Calculated properties

## monoclinic Ga3Al5As8 (Cm, #8), +2.25% [001] uniaxial strain
DFT (PBEsol) results
volume: 23.1 Å³ per atom